Measurements on HfN (NaCl type, Fm-3m) find a Debye temperature of 291 K (298 K, diffraction, X-ray Debye-Waller factors). According to PET-OMAD-S (machine-learned potential), HfN [F-43m] has an elastic Debye temperature of 355.4 K.
According to DFT-PBEsol, AuSbTe2 [R3m] has a volume of 26.4 Å³ per atom.